Computed values

amorphous-phase InGaZnO₄, O atom (bonded to 2 In and 1 Ga; 2.86 Å from the defect) at an O vacancy holding two H (charge +2; as one H on metal and a hydroxyl; the missing O was bonded to 3 In and 1 Zn; nearest metals Zn at 1.7 Å, In at 2.2 Å, In at 2.3 Å, In at 2.5 Å and Zn at 3.0 Å) / DFT (r2SCAN) (remark: such values missed their lab check; a learned potential made the glass) / quadrupole coupling C_Q of ¹⁷O 5.79 MHz / field-gradient asymmetry η 0.44